DFT results

With r2SCAN and r2SCAN+rVV10, we obtain for orthorhombic indium tin fluoride InSnF3 [Cmcm] (remark: has imaginary modes) a high-frequency relative permittivity of 4.47, a refractive index of 2.11, a linear birefringence of 0.218, a reflectance in the transparent region below the gap of 0.128, an electronic contribution to the polarizability of 11.8 Å³ per formula unit and a largest ω_LO among the polar modes of 460 cm⁻¹.

Calculations on monoclinic hafnium tin sulfide HfSnS4 [P2/m] (temperature: 300 K) with r2SCAN+rVV10 yield a κ_ph ∥ a of 5.0 W/mK, a κ_L along b of 8.9 W/mK and a c-axis lattice thermal conductivity of 1.3 W/mK.